Ga2S2Te (I41md) | vdW-DF | calculated widest gap near the Fermi level: 1.919 eV | calculated gap between filled and empty levels: 1.919 eV